a-InGaZnO4, Ga atom (bonded to 4 O; 2.50 Å from the defect) at an O vacancy holding one H (charge -1; as H on metal; the missing O was bonded to 1 In, 1 Ga and 1 Zn; nearest metals Zn at 2.0 Å, In at 2.1 Å, Ga at 2.2 Å, Ga at 2.6 Å and Ga at 2.9 Å) by r2SCAN (remark: not checked against measurements; a learned potential made the glass; it may ionize in a larger cell; metals trap two of the electrons, and in HSE06 such forms are almost never as stable as charge +1; without the cell's charged background, about 0.2 eV higher per unit of positive charge; with the core hole its sign may differ) -> Ga 1s XPS binding energy shift (initial-state approximation) referenced to the mean of all Ga sites in the defect-free film -0.24 eV, Ga 1s binding energy shift without final-state effects, relative to the same atom in the absence of the defect -0.20 eV